First-principles data

With r2SCAN+rVV10, we obtain for the W (111)/Sb2Te3 monolayer junction (remark: the sheet didn't stay whole) an unrelaxed work of adhesion of 4.14 J/m2, a vertical separation d_z at the interface of 1.69 Å, a work function Φ of the contact of 4.22 eV and a VL shift on addition of the two-dimensional layer of 0.384 eV. With r2SCAN+rVV10, we obtain for an InP (110) (F-43m)/CaZn2As2 (10-11) (P-3m1) junction, lattice match 3 a W_sep of 0.555 J/m2, a shortest interatomic distance across the interface of 2.35 Å and an interface dipole of 0.733 eV.